Calculated properties

When Cs2NaBr3 in Pmmm is calculated with r2SCAN+rVV10, the E_form is -1.91 eV atom⁻¹.
When gadolinium niobate in C2/c, #15 is calculated with GGA-PBEsol, the ε_inf is 5.15, the lowest optical phonon frequency ω_opt(Γ) is 113 cm⁻¹ and the highest zone-centre vibrational frequency including the LO shift is 818 cm⁻¹.